Calculations on the gas-phase reaction HfCpH3 → HfCpH2 + H with a collision-limit estimate on r²SCAN-D4//PBE0-D3(BJ) (remark: not checked against measurements) yield an upper-limit estimate of log10(k∞ / s⁻¹) at T = 200 °C of -17.5, an upper-limit estimate of log10(k∞ / s⁻¹) at T = 300 °C of -11.3 and an upper-limit estimate of log10(k∞ / s⁻¹) at T = 400 °C of -6.9.